First-principles data

| formula | space group | case | functional | ionisation energy [eV] | measured |
|---|---|---|---|---|---|
| VO2F (vanadium dioxyfluoride) | Pmmn, orthorhombic | (110) face | r2SCAN+rVV10 | 9.2 | - |
| NiAs-type BaO | P63/mmc | (11-24) surface | DFT (r2SCAN) | 3.1 | BaO (Fm-3m): ionisation energy = 5 eV (photoemission threshold) |